We ran RPA+rSE@PBEsol//r2SCAN+rVV10 on SiH4 adsorbed on 4H-SiC(000-1), with one H on each top C atom (coverage 1.02 per nm², intact) (remark: not checked against measurements) and found that its adsorption energy (negative if bound) is -0.15 eV. We ran rev-vdW-DF2 on Ni(Me-amd)2 adsorbed on Al/Ni-terminated NiAl(110) (Me-amd: N,N'-dimethylacetamidinate) (remark: this method missed its lab check) and found that its adsorption energy (negative if bound) is -3.33 eV and its formation energy (against Ni(s), CH4(g), NH3(g) and H2(g)) is 7.11 eV.